vanadium gallium carbide (V3GaC2) (space group P6_3/mmc) was studied in DFT (r2SCAN), where its atomic volume equals 10.8 Å³/atom. Within MACE-MPA-0 (machine-learned potential), ordered BaZr0.5Ti0.5Se3 (space group Fm-3m) is found to have an E_form of -1.49 eV/atom.